First-principles data

[DFT (PBE)] half-Heusler TiPtGe (space group F-43m, #216), (111) in-plane biaxial strain of -0.5%: frequency of the lowest Γ-point optical mode (negative values denote imaginary frequencies) = 192.9 cm⁻¹
[PET-OMat-S (machine-learned potential)] WCoNi2Si8 (space group P4mm): frequency of the lowest Γ-point optical mode (negative values denote imaginary frequencies) = 94.44 cm⁻¹